According to DFT-r2SCAN, Mn4Ni3Be3Si2 (P-6m2) has a magnetic moment of 0.0 μB per atom.

According to LAK, LiAlSi (Pnma) has a magnetic moment of 0.0 μB per atom.